With r2SCAN on HSE06 geometries, we obtain for a Cl dopant on an O site complexed with a La dopant on a Zr site (ClO–LaZr) in baddeleyite (zirconium dioxide) (charge +1, spin 1/2, on the O site with 3 Zr at a mean 2.09 Å, about C1 symmetry, nucleus: Zr with 6 O at 2.04 to 2.23 Å and 1 Cl at 2.60 Å, 4.94 Å from the atom with the most spin) (remark: this charge is never the stable one; the isotropic part lacks core polarization; in a test radical the isotropic part was over 25% off the all-electron value) a Zr-91 spin-dipolar hyperfine constant A$_{dip}$ (A∥ = A$_{iso}$ + 2A_dip) of -3.62 MHz.